{"formula": "Lu2Ni2Sn", "sg": "Immm", "xc": "phonons alone in r2SCAN, at 300 K", "electron mean free path λ (300 K) [nm]": 5.6}
{"formula": "Li2PdAu", "sg": "P4/mmm", "xc": "phonons alone in r2SCAN, at 300 K", "electron mean free path λ (300 K) [nm]": 27.9}